{"compound": "wurtzite indium monoantimonide", "system": "+2% biaxial strain in the (0001) plane, other dimensions held", "method": "PBEsol", "lowest Γ-point phonon frequency excluding acoustic modes (imaginary reported as negative) [1/cm]": 29.46}
{"compound": "NiTa6Zn", "space_group": "Pm-3, #200", "method": "PET-OMat-S (machine-learned potential)", "lowest Γ-point phonon frequency excluding acoustic modes (imaginary reported as negative) [1/cm]": 76.11}